Computed values

Q: What does r²SCAN+rVV10 give for an unsupported 6-cation-layer slab model of the rutile (P42/mnm) TiO₂ (101) surface (2×1 cell, with 3 H2O taken up on each face per 50 Å² cell) (remark: not checked against measurements; sensitive to the arrangement of H)?
A: The expansion (+) or contraction (−) of the 1–2 cation layer spacing relative to bulk (numbering starts at the face with the higher vacuum level) is -0.9 %, the expansion (+) or contraction (−) of the 2–3 cation layer spacing relative to bulk (numbering starts at the face with the higher vacuum level) is 1.3 %, the expansion (+) or contraction (−) of the 3–4 cation layer spacing relative to bulk (numbering starts at the face with the higher vacuum level) is -1.0 %, the expansion (+) or contraction (−) of the 4–5 cation layer spacing relative to bulk (numbering starts at the face with the higher vacuum level) is 1.3 % and the expansion (+) or contraction (−) of the 5–6 cation layer spacing relative to bulk (numbering starts at the face with the higher vacuum level) is -1.1 %.

Task: estimate the r²SCAN+rVV10 result for a freestanding (100)-oriented monoclinic ZrO₂ (P21/c) thin film with a thickness of 8 cation layers (bare) (remark: this method missed its lab check).
Answer: cation interlayer relaxation Δd_1,2 vs. bulk (counted from the surface inward, top and bottom averaged) -2.1 %, cation interlayer relaxation Δd_2,3 vs. bulk (counted from the surface inward, top and bottom averaged) 0.2 %, cation interlayer relaxation Δd_3,4 vs. bulk (counted from the surface inward, top and bottom averaged) -0.1 % and cation interlayer relaxation Δd_4,5 vs. bulk (counted from the surface inward, top and bottom averaged) 0.1 %

Task: estimate the r²SCAN+rVV10 result for a vacuum-separated HfO₂ (110) slab containing 6 cation planes and constructed from the tetragonal structure (space group P42/nmc) (indexed on a 3.6 × 3.6 × 5.2 Å cell, with 1 × (3 O replaced by 2 N) on each face per 26 Å² cell) (remark: not checked against measurements; it may have no barrier to the lower form; only metastable).
Answer: cation interlayer relaxation Δd_1,2 vs. bulk (counted from the surface inward, top and bottom averaged) -2.7 %, cation interlayer relaxation Δd_2,3 vs. bulk (counted from the surface inward, top and bottom averaged) 0.4 % and cation interlayer relaxation Δd_3,4 vs. bulk (counted from the surface inward, top and bottom averaged) -0.7 %

Q: What does r²SCAN+rVV10 give for an unsupported (110) nanosheet comprising 8 cationic layers of orthorhombic Pca21-Hf₀.₅Zr₀.₅O₂ (polar axis c, Hf and Zr in alternate planes, at +3% biaxial strain, bare) (remark: this method missed its lab check)?
A: The cation interlayer relaxation Δd_1,2 vs. bulk (counted from the surface inward, top and bottom averaged) is -20.7 %, the cation interlayer relaxation Δd_2,3 vs. bulk (counted from the surface inward, top and bottom averaged) is 9.6 %, the cation interlayer relaxation Δd_3,4 vs. bulk (counted from the surface inward, top and bottom averaged) is -7.3 % and the cation interlayer relaxation Δd_4,5 vs. bulk (counted from the surface inward, top and bottom averaged) is 4.5 %.